| Compound | Symmetry | Case | Functional | Remark | Isotropic ¹H hyperfine coupling a [MHz] | Axial ¹H hyperfine coupling b (A∥ = a + 2b) [MHz] | Net spin on the atom (in its Voronoi cell) [electrons] |
|---|---|---|---|---|---|---|---|
| quartz (silicon dioxide) | P3221 | H_i-H_i pair, charge -1, spin 1/2, about C2 symmetry, nucleus: H with 1 H at 1.39 Å and 1 Si at 1.63 Å, part of the defect and with the most spin, mean of 2 alike | r2SCAN on HSE06 geometries | this charge is never the stable one | 691 | 6.88 | 0.399 |